When Ge:Ti (Fd-3m, [Ti] = 6.8×10²⁰ cm⁻³, 1.56% of Ge sites) (periodic array of neutral dopants, at the undoped r2SCAN lattice, no spin-orbit coupling, conduction band edge taken at L) is calculated with HSE06 on r2SCAN geometries (remark: not checked against measurements), the energy of the conduction valley at Γ relative to the band edge (undoped host) is -0.042 eV, the change on doping in the energy of the conduction valley at Γ relative to the band edge is 0.010 eV, the energy of the conduction valley at 0.81 of the way from Γ to X relative to the band edge (undoped host) is 0.322 eV and the change on doping in the energy of the conduction valley at 0.81 of the way from Γ to X relative to the band edge is -0.259 eV.